At the transition-state theory on HSE06-D3(BJ)//r2SCAN+rVV10 level, the reaction [C2H3O2]* + MoCl5 → Cl* + [C2H3O2]MoCl4 at a full inhibitor layer of acetic acid (bound by AcOH + OH* → C2H3O2* + H2O; 3.4 per nm²), less one molecule per cell, on amorphous WO3 with 4.1 OH per nm² (a model of tungsten's native oxide) (1.46 nm² cell, gas at 10 Pa) (remark: not checked against measurements; from a constrained structure, not a true saddle; one patch of a glass that a learned potential made; with estimated vibrations) shows a log10 of the net rate per site in s⁻¹ at 250 °C, ignoring competing reactions of -3.5, a log10 of the net rate per site in s⁻¹ at 400 °C, ignoring competing reactions of -2.9 and a log10 of the net rate per site in s⁻¹ at 550 °C, ignoring competing reactions of -2.4.
According to transition-state theory on optB88-vdW//r2SCAN+rVV10, the reaction [C3H4F3S]* + HfCl4 → Cl* + [C3H4F3S]HfCl3 at a full inhibitor layer of CF3C2H4SH (bound by CF3C2H4SH + OH* → C3H4SF3* + H2O; 3.3 per nm²), less one molecule per cell, on amorphous HfO2 film surface with an areal OH density of 6.7/nm² (1.19 nm² supercell, gas pressure 10 Pa) (remark: not checked against measurements; from a constrained structure, not a true saddle; in the adsorbed product the ligand only bridges to the surface; one patch of a glass that a learned potential made; the constraint may raise the top; the products lie above the transition state; with estimated vibrations) has a log10 of the net rate per site in s⁻¹ at 150 °C, ignoring competing reactions of -7.8, a log10 of the net rate per site in s⁻¹ at 250 °C, ignoring competing reactions of -2.8 and a log10 of the net rate per site in s⁻¹ at 350 °C, ignoring competing reactions of -0.8.
At the transition-state theory on HSE06-D3(BJ)//r2SCAN+rVV10 level, the reaction O-[C3H9Si]* + TiBr4 → O-TiBr3* + [C3H9Si]Br at a full inhibitor layer of (dimethylamino)trimethylsilane (bound by SiMe3(NMe2) + H* → SiC3H9* + C2H7N; 2.8 per nm²) on amorphous SiO2 film surface with an areal OH density of 4.1/nm² (1.45 nm² supercell, gas pressure 10 Pa) (remark: not checked against measurements; one patch of a glass that a learned potential made; the slab has a lower form; with estimated vibrations) shows a log10 of the net rate per site in s⁻¹ at 250 °C, ignoring competing reactions of -14.4, a log10 of the net rate per site in s⁻¹ at 400 °C, ignoring competing reactions of -11.4 and a log10 of the net rate per site in s⁻¹ at 550 °C, ignoring competing reactions of -9.5.
According to transition-state theory on rev-vdW-DF2//r2SCAN+rVV10, the reaction Mo(C6H6)2 → Mo(C6H6)* + C6H6* on distorted cubic TaN(100), bare (1.54 nm² supercell, gas pressure 10 Pa) (remark: this method missed its lab check on sticking probabilities; a lower, reacted state exists; a structure isn't fully relaxed; crowded by its periodic images; from a constrained structure, not a true saddle; its electronic state is in doubt; the ideal slab's distortion is peculiar to this cell; with estimated vibrations) has a log10 of the net rate per site in s⁻¹ at 150 °C, ignoring competing reactions of 4.2, a log10 of the net rate per site in s⁻¹ at 250 °C, ignoring competing reactions of 4.2, a log10 of the net rate per site in s⁻¹ at 350 °C, ignoring competing reactions of 4.1 and a log10 of the net rate per site in s⁻¹ at 450 °C, ignoring competing reactions of 4.0.
According to transition-state theory on optB88-vdW//r2SCAN+rVV10, the reaction HfCp2Me2 → HfC11H13* + CH3* (HfCp2Me2 = bis(cyclopentadienyl)dimethylhafnium) at a full inhibitor layer of aniline (bound by aniline → C6H6N* + ½ H2; 5.4 per nm²), less one molecule per cell, on clean (111) surface of copper (1.48 nm² supercell, gas pressure 10 Pa) (remark: not checked against measurements; a surface atom is drawn up, over an unknown barrier; from a constrained structure, not a true saddle; the final products' energy is unknown; with estimated vibrations) has a log10 of the net rate per site in s⁻¹ at 150 °C, ignoring competing reactions of -45.8, a log10 of the net rate per site in s⁻¹ at 250 °C, ignoring competing reactions of -37.4 and a log10 of the net rate per site in s⁻¹ at 350 °C, ignoring competing reactions of -31.7.
According to transition-state theory on optB88-vdW//r2SCAN+rVV10, the reaction Ge-H* + RuCp2 → Ge-Ru(C5H5)* + CpH (RuCp2 = bis(cyclopentadienyl)ruthenium) on Si0.5Ge0.5(100)-(2×1), with one H on each dimer atom (1.22 nm² cell, gas at 10 Pa) (remark: r2SCAN+rVV10 missed its lab check on sticking probabilities; one random arrangement of the alloy; with estimated vibrations) has a log10 of the net rate per site in s⁻¹ at 150 °C, ignoring competing reactions of -16.5, a log10 of the net rate per site in s⁻¹ at 250 °C, ignoring competing reactions of -12.4, a log10 of the net rate per site in s⁻¹ at 350 °C, ignoring competing reactions of -9.7 and a log10 of the net rate per site in s⁻¹ at 450 °C, ignoring competing reactions of -7.7.
At the transition-state theory on optB88-vdW//r2SCAN+rVV10 level, the reaction Ru(tmm)(CO)3 → Ru(tmm)(CO)2* + CO (Ru(tmm)(CO)3 = tricarbonyl(trimethylenemethane)ruthenium) on TiN(111), with a full layer of NH in the places of the next N (0.93 nm² cell, gas at 10 Pa) (remark: r2SCAN+rVV10 missed its lab check on sticking probabilities; a product has no bond to the surface, and might desorb) shows a log10 of the net rate per site in s⁻¹ at 150 °C, ignoring competing reactions of -11.1, a log10 of the net rate per site in s⁻¹ at 250 °C, ignoring competing reactions of -8.7, a log10 of the net rate per site in s⁻¹ at 350 °C, ignoring competing reactions of -7.1 and a log10 of the net rate per site in s⁻¹ at 450 °C, ignoring competing reactions of -5.9.
According to transition-state theory on ωB97M-V//r2SCAN+rVV10, the reaction O-[C4H11Si]* + MoO2Cl2 → O-MoOCl2(O[C4H11Si])* at a full inhibitor layer of butylsilane (bound by SiH3(nBu) + H* → SiC4H11* + H2; 2.7 per nm²), less one molecule per cell, on amorphous Al2O3 with 7.2 OH per nm² (1.11 nm² cell, gas at 10 Pa) (remark: not checked against measurements; an unconfirmed saddle; one patch of a glass that a learned potential made; the product can fall back, so it assumes a further step that takes 1 s; the slab has a lower form; the top may be a constrained point on the way into the layer; with estimated vibrations) has a log10 of the net rate per site in s⁻¹ at 250 °C, ignoring competing reactions of -4.3, a log10 of the net rate per site in s⁻¹ at 400 °C, ignoring competing reactions of -6.6 and a log10 of the net rate per site in s⁻¹ at 550 °C, ignoring competing reactions of -8.0.
According to transition-state theory on r2SCAN+rVV10, the reaction C4H9S* + H2O → BuSH + OH* at a full inhibitor layer of butanethiol (bound by BuSH + OH* → C4H9S* + H2O; 5.7 per nm²) on wz-CoO(0001) with 5.7 bridging OH nm⁻², as a model of the native oxide on cobalt (1.40 nm² supercell, gas pressure 10 Pa) (remark: this method missed its lab check on layers' densities and losses; includes a rearrangement of the surface; may be too slow, as its settled product isn't used) has a log10 of the net rate per site in s⁻¹ at 150 °C, ignoring competing reactions of -8.6, a log10 of the net rate per site in s⁻¹ at 250 °C, ignoring competing reactions of -5.7, a log10 of the net rate per site in s⁻¹ at 350 °C, ignoring competing reactions of -3.7 and a log10 of the net rate per site in s⁻¹ at 450 °C, ignoring competing reactions of -2.3.
At the transition-state theory on optB88-vdW//r2SCAN+rVV10 level, the reaction Hf(NMe2)4 → C8H23HfN4* + H* (by C-H scission; Hf(NMe2)4 = tetrakis(dimethylamido)hafnium) at a full inhibitor layer of (dimethylamino)dimethyl(octyl)silane (bound by SiMe2(nOct)(NMe2) → SiC12H28N* + ½ H2; 1.9 per nm²), less one molecule per cell, on clean (0001) surface of ruthenium (1.57 nm² supercell, gas pressure 10 Pa) (remark: not checked against measurements; an unconfirmed saddle; assumes that the H is carried off; the inhibitors move aside, over an unknown barrier; the reference layer relaxed to a lower form; with estimated vibrations) shows a log10 of the net rate per site in s⁻¹ at 150 °C, ignoring competing reactions of 0.4, a log10 of the net rate per site in s⁻¹ at 250 °C, ignoring competing reactions of -1.0 and a log10 of the net rate per site in s⁻¹ at 350 °C, ignoring competing reactions of -1.8.
At the transition-state theory on r2SCAN+rVV10 level, the reaction Ru(EtCp)2 → C14H17Ru* + H* (by C-H scission; Ru(EtCp)2 = bis(ethylcyclopentadienyl)ruthenium) at a full inhibitor layer of ethanol (bound by EtOH + OH* → C2H5O* + H2O; 3.4 per nm²), less one molecule per cell, on amorphous MoO3 surface bearing 4.1 OH groups per square nanometer, a model of the native oxide on Mo metal (1.46 nm² supercell, gas pressure 10 Pa) (remark: not checked against measurements; from a constrained structure, not a true saddle; its electronic state is in doubt; one patch of a glass that a learned potential made; the adsorbed precursor is ionized, so this holds only at about one per cell; the product can fall back, so it assumes a further step that takes 1 s; with estimated vibrations) shows a log10 of the net rate per site in s⁻¹ at 150 °C, ignoring competing reactions of -3.1, a log10 of the net rate per site in s⁻¹ at 250 °C, ignoring competing reactions of -2.7 and a log10 of the net rate per site in s⁻¹ at 350 °C, ignoring competing reactions of -3.8.
According to transition-state theory on r2SCAN+rVV10, the reaction MoF6 → MoF5* + F* at a full inhibitor layer of butanal (bound by butanal → C4H7O* + ½ H2; 5.9 per nm²), less one molecule per cell, on clean (110) surface of molybdenum (1.54 nm² supercell, gas pressure 10 Pa) (remark: not checked against measurements; from a constrained structure, not a true saddle; other bonds change too; the adsorbed precursor is ionized, so this holds only at about one per cell; the inhibitors move aside, over an unknown barrier; the product can fall back, so it assumes a further step that takes 1 s; the top may be a constrained point on the way into the layer; with estimated vibrations) has a log10 of the net rate per site in s⁻¹ at 250 °C, ignoring competing reactions of 4.2, a log10 of the net rate per site in s⁻¹ at 400 °C, ignoring competing reactions of 4.1 and a log10 of the net rate per site in s⁻¹ at 550 °C, ignoring competing reactions of 3.5.
According to transition-state theory on optB88-vdW//r2SCAN+rVV10, the reaction Hf(NMe2)4 → Hf(NMe2)3* + NMe2* (Hf(NMe2)4 = tetrakis(dimethylamido)hafnium) at a full inhibitor layer of (dimethylamino)trimethylsilane (bound by SiMe3(NMe2) → SiC5H14N* + H*; 2.7 per nm²) on bare CoSi2(111), ending in a Si-Co-Si trilayer (1.10 nm² cell, gas at 10 Pa) (remark: not checked against measurements; a surface atom is drawn up, over an unknown barrier; from a constrained structure, not a true saddle; the final products' energy is unknown; with estimated vibrations) has a log10 of the net rate per site in s⁻¹ at 150 °C, ignoring competing reactions of -48.7, a log10 of the net rate per site in s⁻¹ at 250 °C, ignoring competing reactions of -40.9 and a log10 of the net rate per site in s⁻¹ at 350 °C, ignoring competing reactions of -35.5.
At the transition-state theory on r2SCAN+rVV10 level, the reaction O-H* + Hf(MeCp)2Me(OMe) → O-Hf(MeCp)2(OMe)* + CH4 (Hf(MeCp)2Me(OMe) = methoxo(methyl)bis(methylcyclopentadienyl)hafnium) on OH-terminated 4H-SiC(0001) (one OH per surface Si atom) (0.98 nm² supercell, gas pressure 10 Pa) (remark: this method missed its lab check on sticking probabilities; on the hexagonally stacked one of this polytype's two terraces; the saddle may be that of another motion) shows a log10 of the net rate per site in s⁻¹ at 150 °C, ignoring competing reactions of -10.2, a log10 of the net rate per site in s⁻¹ at 250 °C, ignoring competing reactions of -9.1, a log10 of the net rate per site in s⁻¹ at 350 °C, ignoring competing reactions of -8.3 and a log10 of the net rate per site in s⁻¹ at 450 °C, ignoring competing reactions of -7.8.
According to transition-state theory on rev-vdW-DF2//r2SCAN+rVV10, the reaction Ru(tmm)(CO)3 → Ru(tmm)(CO)2* + CO* (Ru(tmm)(CO)3 = tricarbonyl(trimethylenemethane)ruthenium) on clean NiAl(110) surface (0.92 nm² supercell, gas pressure 10 Pa) (remark: this method missed its lab check on sticking probabilities; a higher saddle may lie on the way; a lower path may exist; the adsorbed molecule has a nearly broken bond; the product can fall back, so it assumes a further step that takes 1 s; with estimated vibrations) has a log10 of the net rate per site in s⁻¹ at 150 °C, ignoring competing reactions of 3.1, a log10 of the net rate per site in s⁻¹ at 250 °C, ignoring competing reactions of 2.2, a log10 of the net rate per site in s⁻¹ at 350 °C, ignoring competing reactions of 0.5 and a log10 of the net rate per site in s⁻¹ at 450 °C, ignoring competing reactions of -1.2.
According to transition-state theory on optB88-vdW//r2SCAN+rVV10, the reaction W(CO)6 → W(CO)5* + CO* at a full inhibitor layer of butanethiol (bound by BuSH → C4H9S* + ½ H2; 6.1 per nm²) on bare W(110) (1.48 nm² cell, gas at 10 Pa) (remark: not checked against measurements; from a constrained structure, not a true saddle; other bonds change too; the final products' energy is unknown; the inhibitors move aside, over an unknown barrier; the top may be a constrained point on the way into the layer; with estimated vibrations) has a log10 of the net rate per site in s⁻¹ at 150 °C, ignoring competing reactions of -67.3, a log10 of the net rate per site in s⁻¹ at 250 °C, ignoring competing reactions of -55.1 and a log10 of the net rate per site in s⁻¹ at 350 °C, ignoring competing reactions of -46.8.